Calculated properties

At the MACE-MPA-0 (machine-learned potential) level, the (010) facet of Ru2NiAl3 [Cmmm] (12.3 Å film) shows a surface formation energy of 2.1 J/m^2.

At the PBEsol level, the (10-10) facet of AuCuSb2 [P-3m1] (7.5 Å film) (remark: doubtful: it includes the strain energy of another functional's geometry) shows a surface formation energy of 0.5 J/m^2.

According to PET-MAD-S 1.6 (machine-learned potential), the (100) facet of MoGeSi [I4mm] (6.6 Å film) has a surface formation energy of 2.4 J/m^2.

At the r2SCAN level, the (110) surface of beta1-Cu3Al [Fm-3m] (4.1 Å film) (remark: doubtful: it includes the strain energy of another functional's geometry) shows a surface formation energy of 1.6 J/m^2.

At the optB88-vdW level, the (010) facet of Sr2PbO4-type dicadmium stannate (10.1 Å film) shows a surface formation energy of 1.2 J/m^2.

According to PBE, the (110) facet of bcc elemental tantalum (7.0 Å film) (remark: doubtful: it includes the strain energy of another functional's geometry) has a surface formation energy of 2.3 J/m^2. As measured, Ta (Im-3m) has a mean surface energy of 2.5 J/m² (at the melting point).

According to PBE, the (11-20) surface of Ag2CeAs2 [P-3m1] (8.7 Å film) has a surface formation energy of 0.8 J/m^2.

According to PBEsol, the (110) facet of chalcopyrite CGSe (11.9 Å film) has a surface formation energy of 0.4 J/m^2.